Calculations on Ti_2/ML-MoTe2 (ML = monolayer) (lowest-energy structure found, unreacted with the surface) with HSE06+D3(BJ)//r2SCAN+rVV10 (remark: the same calculation in r2SCAN+rVV10 missed its lab check; its magnetic state differs between methods) yield an E_b = [n E_adatom/slab − E_cluster/slab − (n − 1) E_slab]/n of 0.42 eV, an adatom detachment energy (one atom, final state an isolated adatom) of 0.85 eV and a mean adsorption energy per atom relative to free atoms (positive = exothermic) of 2.40 eV.
With DD-PBE0 on HSE06 geometries, we obtain for Mn on Zr's site in monoclinic ZrO2 (space group P21/c) (charge +2, spin 1/2, about C1 symmetry, nucleus: Zr with 7 O at 2.03 to 2.33 Å, 3.94 Å from the atom with the most spin) (remark: not checked against measurements; the ground state is unsure; may be spin-contaminated) a C_Q(⁹¹Zr) of -47.2 MHz.
Calculations on Pt solute in Pd2Si (space group P-62m) (chemical potentials bounded by the elemental phases or spontaneous vacancy formation, competing compounds not considered) with r2SCAN meta-GGA (remark: this method missed its lab check) yield an equilibrium E_a for Pd-vacancy-assisted diffusion from the ground-state site, Pd-rich of 2.70 eV and an equilibrium activation energy Q for diffusion via Pd vacancies in the Si-rich limit, measured from its lowest-energy site of 1.51 eV.
With rev-vdW-DF2, we obtain for the (112) slab of tetragonal WSi2 with one Zr atom substituted at the W site 1.2 Å below its Si-terminated surface a signed vertical distance of Zr above the clean slab's top atoms of -0.87 Å, an off-site relaxation distance of zirconium of 0.34 Å, a minimum Zr–Si interatomic distance of 2.66 Å, a net charge on zirconium (Bader partitioning) of 1.21 e and a largest atomic displacement in the host lattice of 0.31 Å.